First-principles data

Sc5CuSe5S3 (#8) by mBEEF => calculated band gap 1.25 eV
Sc4SiGe3 (Cm) by r2SCAN => density of states within about 0.4 eV of the Fermi level 0.477 states/eV per atom, energy of mixing from ScSi and ScGe in the Cmcm structure 4.800 meV/atom
Ca4Ag2InGa(11-20) (#166), 10.4 Å thick by LDA => work function 2.57 eV
Ta2NbWC4 (#160) by r2SCAN => volume 10.9 Å³ per atom
Mg2Cd2HgTe5(100) (#44), 6.9 Å thick by WC (remark: doubtful: it includes the strain energy of another functional's geometry) => surface energy 0.35 J/m²
Au2Sn3(10-10) (#167), 8.4 Å thick by PBEsol (remark: doubtful) => density of states within about 0.2 eV of the Fermi level 0.386 states/eV per atom
Sc3HfC2Sb2 (#156) by PBEsol => lowest optical phonon at the zone centre (negative if imaginary) 59.51 cm⁻¹
Mg2CdZnO4 (I-42m), (100) surface, 9.4 Å film by HSE06 (remark: doubtful: it includes the strain energy of another functional's geometry) => surface energy 2.52 J/m²
Mo3Te4 (R-3) by r2SCANh => calculated widest gap near the Fermi level 0.969 eV [experimental value: band gap 0 eV (hR15, a metal, no gap)]
Mg2Rh2Al (P4/mbm) by optB86b-vdW => density of states within about 0.4 eV of the Fermi level 0.282 states/eV per atom
V2CoPd(110) (#123), 7.4 Å thick by r2SCAN => surface energy 2.45 J/m²
RbCl2 (I4/mmm) by HSE06 => calculated widest gap near the Fermi level 3.531 eV, calculated gap between filled and empty levels 3.531 eV
Ca2PtAu (Fm-3m), Na substituting for Ca, 1 in 16 by HSE06 => density of states within about 0.4 eV of the Fermi level 0.337 states/eV per atom
YIr4Ga6(001) (#121), 4.6 Å thick by HISS => calculated band gap 0.00 eV
TiPtPdAu (#119) by mBEEF (remark: doubtful: it includes the strain energy of another functional's geometry) => energy of formation -0.75 eV per atom
strontium metatantalate (#123), Sr_i^{0}, supercell size: 36 atoms, reference: pure elements by TPSS (remark: doubtful: it includes the strain energy of another functional's geometry) => defect formation energy -2.46 eV
Sc4AuGa3 (#123) by HSE06 => density of states within about 0.4 eV of the Fermi level 0.447 states/eV per atom
Ba2Pd3As3 (#71), Sr_Ba (next to 8 As and 6 Pd), 1 of 8 replaced by r2SCAN => density of states within about 0.4 eV of the Fermi level 0.335 states/eV per atom
InGa2PSb2 (#8) by PET-OMAD-S (machine-learned potential) => lowest optical phonon at the zone centre (negative if imaginary) 44.01 cm⁻¹
Hf3NbV8 (Cm), neutral Hf vacancy (next to 3 Hf, 1 Nb and 12 V), 36-atom cell by PBEsol (remark: doubtful: it relaxed to a cell whose proportions differ from the given one's by over 8%) => density of states within about 0.4 eV of the Fermi level 1.494 states/eV per atom
K2CaHfSe4 (P2/m), Sr substituting for K (site 2 of 2), 1 in 8 by HSE06 (remark: doubtful: it includes the strain energy of another functional's geometry) => substitution energy -1.06 eV
double perovskite Ba2CaTeO6(110), 8.9 Å thick by r2SCAN => surface energy 1.26 J/m²
NpCuPO (P4/nmm), (100) surface, 3.7 Å film by r2SCAN+SOC => net moment 0.78 μB per atom
barium metaniobate (#55), Pb_Nb, 1 of 8 replaced by vdW-DF3-opt2 (remark: doubtful: it includes the strain energy of another functional's geometry) => substitution energy 8.84 eV